Calculations on tetragonal Ni2BaAs2 (0 0 1) (I4/mmm) (slab: large) with BEEF-vdW, on RPBE's structures yield an adsorption energy of S by BEEF-vdW of -1.54 eV.
With HSE06 hybrid DFT, we obtain for Sb2SiSe4 (R-3m) a calculated band gap of 0.2 eV.